DFT results

formula, case, method, remark, average effective coordination number of Ti, mean distance from Ti to its bonded neighbours [Å], average Bader charge of Ti [e], average change in the vectors between bonded atoms far from any dopant [Å]
unsupported 6-cation-layer (010) slab cleaved from ferroelectric o-Hf0.5Zr0.5O2 (Pca21), "polar axis c, Hf and Zr in alternate planes, 2×1 cell, bare, doped with 1 Ti for Hf per 53 Å² cell, dopants in the second cation layer", r2SCAN+rVV10, not checked against measurements, 5.7, 1.953, 2.34, 0.02